Computed values

| Formula | Symmetry | System | Method | Result |
|---|---|---|---|---|
| TaPt6Cu | P4/mmm | - | r2SCAN | Ta 5d electron count per atom (filled states) 3.8; normalized first moment of the occupied Ta 5d projected density of states about E_F -4.06 eV; Pt 5d electron count per atom (filled states) 8.9; normalized first moment of the occupied Pt 5d projected density of states about E_F -3.67 eV; Cu 3d electron count per atom (filled states) 9.8; normalized first moment of the occupied Cu 3d projected density of states about E_F -1.99 eV |
| Y4Ni3Ir | Pmm2 | 193Ir Mössbauer spectrum | r2SCAN | Ir isomer shift δ (vs. Ir metal) 2.38 mm/s |
| BaCaSn3 | Cmcm | - | r2SCAN | real relative permittivity (n² − k²) at 633 nm -0.01; ε″(633 nm) 14 |
| fcc Pr | - | - | r2SCAN | formation energy per atom 0.0 eV/atom |
| Zr2IrSi2 | Immm, No. 71 | - | r2SCAN | g(E_F) 0.54 per eV per atom |
| BaAgIrF6 | P312 | - | r2SCAN | in-plane (ab) hole effective mass 35 m0; hole effective mass along c 27 m0 |
| Cs3Ta2Ni3S8 | C2, No. 5 | - | r2SCAN+rVV10 | S 3p-band center vs. VBM (occupied states) -3.67 eV |
| AcPaPt2Ge2 | P-3m1, No. 164 | - | r2SCAN | volume 22 Å³ per atom |
| NiCuIn4 | P4/mmm, No. 123 | - | r2SCAN | compression modulus 82 GPa |
| cementite-type Cr3C | - | - | r2SCAN | Cr 3d electron count per atom (filled states) 5.1; normalized first moment of the occupied Cr 3d projected density of states about E_F -2.44 eV; C 2p electron count per atom (filled states) 3.3; normalized first moment of the occupied C 2p projected density of states about E_F -5.20 eV |
| Mg3In3Sn2 | Pmmm, No. 47 | - | r2SCAN | ε_2^inter(3 eV) 8.7; ε_2^inter(5 eV) 1.4 |
| LaMgAuTe3 | P21/m, No. 11 | - | r2SCAN+rVV10 | B/G ratio 2.51; longitudinal wave velocity 3.04 km/s; transverse sound velocity 1.55 km/s; average acoustic velocity 1.74 km/s; Θ_D 169 K; minimum phonon thermal conductivity 0.37 W m-1 K-1 |
| Li6Pt2Cu | R-3m, No. 166 | - | r2SCAN | CIELAB lightness 75; a* -3; b* (CIELAB color) -7; CIELAB chroma C* 7 |
| Rb3NaPb2F9 | P-3m1, No. 164 | - | r2SCAN | CIELAB lightness 26; a* 14; b* (CIELAB color) 1; CIELAB chroma C* 15 |
| Na2LiTlF6 | P21/c, No. 14 | - | r2SCAN | calculated min. direct gap 4.19 eV; calculated E_g (with SOC) 4.17 eV |
| RbLaMgBr6 | P-31c, No. 163 | - | r2SCAN+rVV10 | average Bader charge of Rb 0.86 e; average Bader charge of La 2.03 e; average Bader charge of Mg 1.72 e; average Bader charge of Br -0.77 e |